Simulation summary

1. Gd4Al4O11 in P1, No. 1: r2SCAN energy separation to the next valence band of the same spin 0.09 eV
2. CaCrF5 in Immm, No. 71: r²SCAN+U energy separation to the next valence band of the same spin 0.03 eV
3. Fr3CoO3 in P2_1/m, No. 11: r²SCAN+U+rVV10 energy separation to the next valence band of the same spin 0.02 eV
4. Rb2LaGdO4 in P-3m1, No. 164: r2SCAN energy separation to the next valence band of the same spin 0.00 eV
5. LiGd2RuO6 in P2_1/c, No. 14: r2SCAN energy separation to the next valence band of the same spin 0.00 eV
6. K2Cu3Zn(PO4)3F in P2_1/m, No. 11: r2SCAN energy separation to the next valence band of the same spin 0.00 eV
7. CeFeI6 in P-31m, No. 162: r²SCAN+U+rVV10 energy separation to the next valence band of the same spin 0.03 eV
8. RbPd(SO4)2 in C2/m, No. 12: r2SCAN energy separation to the next valence band of the same spin 0.23 eV
9. Rb2KVF6 in C2/m: r²SCAN+U energy separation to the next valence band of the same spin 0.00 eV
10. ErCu(TeO3)2Cl in P21/c: r2SCAN energy separation to the next valence band of the same spin 0.00 eV
11. VP4O12 in C2/c, No. 15: r²SCAN+U energy separation to the next valence band of the same spin 0.59 eV
12. CaNiP2O7 in P-1: r²SCAN+U energy separation to the next valence band of the same spin 0.01 eV
13. Rb2NpNbO6 in Fm-3m: r2SCAN energy separation to the next valence band of the same spin 0.66 eV
14. KCo(SeO4)2 in C2/m, No. 12: r²SCAN+U energy separation to the next valence band of the same spin 0.03 eV
15. Ba2YCu2InO7 in P4/mmm, No. 123: r2SCAN energy separation to the next valence band of the same spin 0.00 eV
16. FeF3 in P6/mmm, No. 191: r²SCAN+U energy separation to the next valence band of the same spin 0.08 eV
17. Cs2TlNi2F7 in I4/mmm, No. 139: r²SCAN+U energy separation to the next valence band of the same spin 0.00 eV
18. Ti3O5 in C2/m, No. 12: r²SCAN+U energy separation to the next valence band of the same spin 0.55 eV
19. Tc2O3F2 in P-1, No. 2: r2SCAN energy separation to the next valence band of the same spin 0.00 eV
20. kröhnkite-type Na2Mn(SO4)2·2H2O: r²SCAN+U energy separation to the next valence band of the same spin 0.00 eV
21. Ba2Zr6PCl17 in I4/m, No. 87: r²SCAN+rVV10 energy separation to the next valence band of the same spin 1.75 eV
22. Mg3Ti2VN6 in P-1, No. 2: r2SCAN energy separation to the next valence band of the same spin 0.25 eV
23. ZnCoO3 in C2/c: r²SCAN+U energy separation to the next valence band of the same spin 0.30 eV
24. BaFe2Nb2O9 in Fmm2, No. 42: r²SCAN+U energy separation to the next valence band of the same spin 0.00 eV